Compound, Symmetry, System, Theory, Remark, Result
4H-SiC, -, "Ti_Si–H_i, at a cubic (k) Si lattice site, total spin moment 0 μB in the +1 charge state and 1 μB in the 0 charge state", HSE06, one charge is never the lowest (negative U); such values missed their lab check, "luminescence band width at 0 K for capture of an electron by the defect with charge +1 0.32 eV; spectral width of the emission at T = 0 K (h⁺ capture, initial q = 0) 0.30 eV"
diamond cubic Si, Fd-3m, "C_Si–S_Si, spin state with total moment 1 μB for defect charge +1 and 0 μB for defect charge 0", HSE06, such values missed their lab check, "luminescence band width at 0 K for capture of an electron by the defect with charge +1 0.15 eV; spectral width of the emission at T = 0 K (h⁺ capture, initial q = 0) 0.15 eV"
sapphire (Al2O3), -, "Tc_Al defect, spin state with total moment 2 μB for defect charge 0 and 1 μB for defect charge -1", HSE06, such values missed their lab check, "luminescence band width at 0 K for capture of an electron by the defect with charge 0 0.72 eV; spectral width of the emission at T = 0 K (h⁺ capture, initial q = -1) 0.72 eV"
monoclinic ZrO2, -, "Pt_Zr defect, spin state with total moment 0 μB for defect charge 0 and 1 μB for defect charge -1", r2SCAN, one charge is never the lowest (negative U); the host also self-traps holes; such values missed their lab check, "spectral width of the emission at T = 0 K (h⁺ capture, initial q = -1) 0.60 eV"